{"formula": "ordered Mg0.25Cd0.75F2", "sg": "Immm, no. 71", "xc": "PET-MAD-S 1.6 (machine-learned potential)", "MgF2–CdF2 mixing energy (P42/mnm endmembers as reference) [meV atom⁻¹]": 14.91}
{"formula": "ordered Mg0.5Cd0.5F2", "sg": "I4_1md, no. 109", "xc": "optB86b-vdW", "remark": "doubtful: it includes the strain energy of another functional's geometry", "MgF2–CdF2 mixing energy (P42/mnm endmembers as reference) [meV atom⁻¹]": 26.63}